Computed values

At the SCAN+rVV10 level, orthorhombic silver cadmium tin selenide Ag2CdSnSe4 [Aem2] (remark: doubtful: it includes the strain energy of another functional's geometry) shows an energy relative to the ordered I-42m structure of 68.94 meV/atom.

According to HSEsol, orthorhombic sodium lithium silver iodide NaLi2AgI4 [Aem2] (remark: doubtful: it includes the strain energy of another functional's geometry) has an energy relative to the ordered I-42m structure of -0.648 meV/atom.

According to DFT (r2SCAN), monoclinic magnesium indium tin arsenide MgIn2SnAs4 [C2] has an energy relative to the ordered I-42m structure of 4.400 meV/atom.

At the DFT (r2SCAN) level, triclinic beryllium zinc lead arsenide BeZnPb2As4 [P1] shows an energy relative to the ordered I-42m structure of 16.29 meV/atom.

At the MACE-MPA-0 (machine-learned potential) level, Sr4Ru2CoNiSi4 [C2] shows an energy relative to the ordered I-42m structure of 6.320 meV/atom.

According to DFT-PBEsol, Cu2GaAlS4 [C2] (remark: doubtful: it relaxed to a cell whose proportions differ from the given one's by over 8%) has an energy relative to the ordered I-42m structure of -9.606 meV/atom.

At the WC level, orthorhombic ordered HgS0.25Se0.25Te0.5 [Ama2] (remark: doubtful: it includes the strain energy of another functional's geometry) shows an energy relative to the ordered I-42m structure of -5.978 meV/atom.

At the DFT (r2SCAN) level, orthorhombic copper cadmium titanium selenide Cu2CdTiSe4 [Amm2] shows an energy relative to the ordered I-42m structure of 69.21 meV/atom.

According to PBEsol+D3(BJ), Hg3ZnTe4 [Pmm2] (remark: doubtful: it includes the strain energy of another functional's geometry) has an energy relative to the ordered I-42m structure of 2.795 meV/atom.

According to PBE0, orthorhombic ordered NaIn0.5Ga0.5Te2 [Amm2] (remark: doubtful: it includes the strain energy of another functional's geometry) has an energy relative to the ordered I-42m structure of 6.382 meV/atom.

According to hybrid DFT (HSE06), AgCuIn2S4 [P1] (remark: doubtful: it includes the strain energy of another functional's geometry) has an energy relative to the ordered I-42m structure of 37.82 meV/atom.

At the DFT-PBEsol level, orthorhombic sodium zinc aluminum selenide NaZn2AlSe4 [Ama2] shows an energy relative to the ordered I-42m structure of 55.77 meV/atom.

At the DFT-PBEsol level, monoclinic ordered Cd0.25Hg0.75S [Pc] shows an energy relative to the ordered I-42m structure of -0.411 meV/atom.

At the hybrid DFT (HSE06) level, orthorhombic MgGa2SiAs4 [Aem2] shows an energy relative to the ordered I-42m structure of 25.69 meV/atom.

At the vdW-DF-C09 level, orthorhombic sodium copper indium selenide NaCuIn2Se4 [Ama2] shows an energy relative to the ordered I-42m structure of 45.22 meV/atom.

According to PET-OMAD-S (machine-learned potential), monoclinic ordered ZnS0.5Se0.25Te0.25 [C2] has an energy relative to the ordered I-42m structure of -9.522 meV/atom.

At the LAK level, tetragonal Rb2ZnGeSe4 [P4_2/mcm] (remark: doubtful: it includes the strain energy of another functional's geometry) shows an energy relative to the ordered I-42m structure of 149.0 meV/atom.

According to DFT (LDA), monoclinic silver mercury indium selenide AgHg2InSe4 [C2] (remark: doubtful: it includes the strain energy of another functional's geometry) has an energy relative to the ordered I-42m structure of 1.993 meV/atom.

At the DFT (r2SCAN) level, triclinic Sn4SbAs2 [P1] (remark: doubtful: it includes the strain energy of another functional's geometry) shows an energy relative to the ordered I-42m structure of 13.88 meV/atom.

According to MACE-MPA-0 (machine-learned potential), monoclinic copper cadmium tin sulfide Cu2CdSnS4 [C2] has an energy relative to the ordered I-42m structure of 8.761 meV/atom.

At the DFT (LDA) level, Cu2ZnSiTe4 [Ama2] (remark: doubtful: it includes the strain energy of another functional's geometry) shows an energy relative to the ordered I-42m structure of 3.097 meV/atom.

According to PET-OMat-S (machine-learned potential), monoclinic magnesium gallium telluride MgGa2Te4 [C2] has an energy relative to the ordered I-42m structure of -13.84 meV/atom.

At the hybrid DFT (HSE06) level, MgHg2ZnSe4 [Ama2] (remark: doubtful: it includes the strain energy of another functional's geometry) shows an energy relative to the ordered I-42m structure of 8.607 meV/atom.

At the hybrid DFT (HSE06) level, orthorhombic beryllium copper zirconium sulfide BeCu2ZrS4 [Ama2] shows an energy relative to the ordered I-42m structure of -35.08 meV/atom.